Simulation summary

P<sub>2</sub>Se<sub>6</sub>Si [R3, #146] | r2SCAN+rVV10 | conduction-band effective mass parallel to the ab plane: 0.24 m_0 | electron effective mass along c: 0.37 m_0
AsBaO<sub>6</sub>V [P2<sub>1</sub>/c, #14] | DFT-r2SCAN | electron effective mass at 41° from the normal to the ab plane: 12 m_0 | m<sub>e</sub>*[010]: 13 m_0 | electron effective mass in a direction tilted 41 degrees from the a axis: 27 m_0
Mn<sub>3</sub>O<sub>13</sub>P<sub>3</sub>Zn [P2<sub>1</sub>/m, #11] | r2SCAN+U | m<sub>e</sub>*[010]: 0.45 m_0 | m<sub>e</sub>* at 12° from c: 44 m_0
sigma-nickel(II) pyrophosphate | r2SCAN+U | effective mass m<sub>n</sub>* for electrons 5° away from [101]: 7.5 m_0 | effective mass m<sub>n</sub>* for electrons 3° away from [10−1]: 18 m_0
K2FeS2F [P-3m1] | DFT-r2SCAN | conduction-band effective mass parallel to the ab plane: 2.9 m_0
C<sub>14</sub>H<sub>12</sub>Cl<sub>6</sub>Si<sub>2</sub> [P-1, #2] | r2SCAN+rVV10 | effective mass m<sub>n</sub>* for electrons 4° away from [110]: 2.0 m_0 | effective mass m<sub>n</sub>* for electrons 4° away from [1−11]: 2.5 m_0 | effective mass m<sub>n</sub>* for electrons 29° away from [10−1]: 7.0 m_0
monoclinic calcium pyroniobate | DFT-r2SCAN | effective electron mass in the a direction: 0.98 m_0 | m<sub>e</sub>*[010]: 2.5 m_0 | effective electron mass along c*: 14 m_0
AgCa<sub>2</sub>O<sub>6</sub>Ta [P2<sub>1</sub>/m, #11] | DFT-r2SCAN | m<sub>e</sub>*[010]: 1.0 m_0 | effective mass m<sub>n</sub>* for electrons 6° away from [101]: 1.5 m_0 | effective mass m<sub>n</sub>* for electrons 5° away from [10−1]: 5.3 m_0